{"compound": "MoMnFeAl", "space_group": "P4mm", "system": "+3.6% biaxial strain in the (100) plane", "method": "PBEsol", "N(E) within ~0.2 eV of E_F [states/eV per atom]": 0.493, "average v_F [10⁵ m/s]": 2.527, "strain-induced change in total energy [meV per atom]": 39.25, "average in-plane stress (tensile positive) [GPa]": 13.68}
{"compound": "Cu2InScSe3S", "space_group": "P1", "method": "SevenNet-0 (machine-learned potential)", "wavenumber of the lowest-lying optical phonon at the Brillouin zone centre (negative if imaginary) [cm⁻¹]": 49.01}
{"compound": "AlIn2ScN4", "space_group": "R-3m, No. 166", "method": "r2SCAN", "remark": "without LO-TO splitting", "highest optical phonon frequency at Γ [cm⁻¹]": 661}
{"compound": "In4NPSb2", "space_group": "I-4, No. 82", "method": "PET-OMat-S (machine-learned potential)", "G_H [GPa]": 25.30, "aggregate Young's modulus Y (VRH) [GPa]": 65.47, "elastic modulus C11 [GPa]": 77.70, "elastic modulus C12 [GPa]": 41.76, "elastic modulus C13 [GPa]": 41.66, "elastic modulus C33 [GPa]": 71.82}
{"compound": "CdMg3O4", "space_group": "Pmmm, No. 47", "method": "r2SCAN-L", "calculated lowest direct bandgap [eV]": 3.106}
{"compound": "Au3Ta", "space_group": "P-6m2, No. 187", "method": "r2SCAN", "N(E) within ~0.2 eV of E_F [states/eV per atom]": 0.422, "average v_F [10⁵ m/s]": 6.463, "polarization-averaged intraband plasma energy [eV]": 5.683, "intraband plasma frequency ω_p (E ∥ ab) [eV]": 6.123, "free-carrier plasma energy in the c direction [eV]": 4.679, "mean ρ_0 × λ over crystal directions [10⁻¹⁶ Ω m²]": 11.39}
{"compound": "PbInI2Br", "space_group": "Cm, No. 8", "method": "PBEsol", "hole effective mass (harmonic mean over directions) [m₀]": 0.698, "G_H [GPa]": 5.78, "aggregate Young's modulus Y (VRH) [GPa]": 14.79, "Hill-averaged Poisson ratio": 0.281, "longitudinal acoustic velocity (polycrystalline average) [km/s]": 1.843}
{"compound": "Ir4Sb4TeSe3", "space_group": "R3, No. 146", "method": "PET-OMat-S (machine-learned potential)", "volume [Å³/atom]": 21.1}
{"compound": "LuGaTe3", "space_group": "Cmc21", "system": "on the lattice of ScGaTe3", "method": "r2SCAN+D3(BJ)", "average nearest-neighbor distance [Å]": 2.668, "mean distance between the lutetium site and the 6 closest atoms [Å]": 2.972}
{"compound": "LuCaS2", "space_group": "P4/mmm, No. 123", "method": "PBEsol", "volume [Å³/atom]": 20.1}
{"compound": "CuScSi", "space_group": "P6_3/mmc, No. 194", "method": "PET-MAD-S 1.6 (machine-learned potential)", "ΔH_f [eV per atom]": -0.67}
{"compound": "NbTi3Si2", "space_group": "Cmmm, No. 65", "method": "r2SCAN", "density ρ [g/cm3]": 5.238, "average nearest-neighbor distance [Å]": 2.681, "lattice parameter a [Å]": 4.076, "b [Å]": 12.83, "length of lattice vector c [Å]": 3.547, "mean distance between the niobium site and the 12 closest atoms [Å]": 2.800}
{"compound": "Cu4HfLi", "space_group": "F-43m, No. 216", "method": "LDA", "N(E) within ~0.2 eV of E_F [states/eV per atom]": 0.571}
{"compound": "zinc-blende SiGe", "system": "+2.25% axial strain in the [110] direction", "method": "PBE0", "calculated lowest direct bandgap [eV]": 3.038}
{"compound": "In4Te3", "space_group": "R-3m, No. 166", "method": "r2SCAN", "remark": "without LO-TO splitting", "highest optical phonon frequency at Γ [cm⁻¹]": 119}
{"compound": "SrBaLi2P2", "space_group": "P-3m1, No. 164", "method": "N12", "remark": "doubtful", "relative permittivity ε_r (electronic contribution, averaged over directions)": 8.888, "isotropically averaged refractive index n(λ → ∞)": 2.981}